Calculated properties

* Ir2DySi2 (I4/mmm): PBEsol net magnetic moment μ 0.95 Bohr magnetons per atom
* ordered Ba0.5Sr0.5Ge (Pmc21), neutral vacancy on the strontium sublattice, 32-site supercell: r²SCAN N(E) within ~0.4 eV of EF 0.319 states/eV per atom
* ScLa3O6 (Amm2): r2SCAN+D3(BJ) formation energy per atom -3.74 eV atom⁻¹
* (1 0 0) Cu3VO6 surface (Cmc21), 7.9-Å-thick slab: PBEsol N(E) within ~0.2 eV of EF 0.419 states/eV per atom, spin polarization near the Fermi level -30.24 %, largest atomic spin magnetic moment 0.242 μB